compound, space group, system, method, remark, result
orthorhombic V3Cu(010), #65, 9.7 Å thick, HISS, doubtful: it includes the strain energy of another functional's geometry, surface energy per unit area 2.51 J m-2
hexagonal BeZn2STe2, #186, "Cl on the S site, substitution level 1/8", r²SCAN+rVV10, "doubtful: the moment doesn't fit the electron count, so bands are partly filled on this k-mesh", total spin magnetic moment of the cell 0.556 Bohr magnetons; largest atomic spin magnetic moment 0.037 Bohr magnetons
rhombohedral GeSi3C, #166, "neutral C-on-Ge antisite, 40-atom simulation cell", DFT (PBEsol), -, mean density of states in a window of roughly ±0.4 eV centred on EF 0.197 states/eV per atom
antiperovskite La3InN, -, -, DFT (PBEsol), -, mean density of states in a window of roughly ±0.4 eV centred on EF 0.564 states/eV per atom
hexagonal ZrNiGa, #189, -, DFT (PBEsol), -, volume 15.2 Å^3/atom
Ta2NbSiC4, P3m1, "Ge substituting for C (next to 1 Nb and 3 Ta), 1 in 16", r2SCAN meta-GGA, -, cell length a 3.292 Å; cell parameter along the c axis 11.46 Å; mean dopant-site bond length (CN = 4) 2.543 Å; relative change in volume per atom 1.994 %
Ga2AlAs3, Cc, -, HISS+SOC, -, calculated electronic band gap 1.91 eV
ordered Hf0.5Ti0.5Ni, -, "(11-20) slab, around 8 Å in thickness, indices relative to the ordered structure's axes, outermost Ni exchanged for Pt", optPBE-vdW, -, work function φ 4.34 eV
trigonal HfV3Ga2N2, #156, -, rVV10, -, mean density of states in a window of roughly ±0.4 eV centred on EF 0.696 states/eV per atom
monoclinic Sc6GeTe2S3, #5, -, HSE06 hybrid DFT, -, ΔEf -1.57 eV atom⁻¹
orthorhombic Mn5PtC2, #71, -, r2SCAN meta-GGA, doubtful: the cell is unstable against strain in DFT, G_Hill 83.20 GPa; Young's modulus (Voigt–Reuss–Hill average) 199.3 GPa; Poisson's ratio νH in the Hill approximation 0.198; polycrystalline longitudinal sound velocity 4.981 km/s; aggregate shear-wave velocity VS 3.057 km/s; θD^el 444.9 K
hexagonal Yb7Au3, #186, -, N12, -, mean density of states in a window of roughly ±0.4 eV centred on EF 0.564 states/eV per atom